{"formula": "In2CuSeS3", "sg": "P1", "xc": "DFT-r2SCAN", "DOS at E_F [per eV per atom]": 0.50}
{"formula": "CdSeHBr", "sg": "C2/m", "xc": "r2SCAN+rVV10", "remark": "elastically unstable", "density [g cm⁻³]": 4.34}